DFT results

r²SCAN gives BrCdO2Sb in Cmcm, orthorhombic a density of 6.32 g/cm³, an energy above competing phases of 63 meV/atom and a cohesive energy of 3.37 eV/atom. r²SCAN gives the (111) surface of ScGa2Ge in P4/mmm a surface energy of 0.67 J/m2.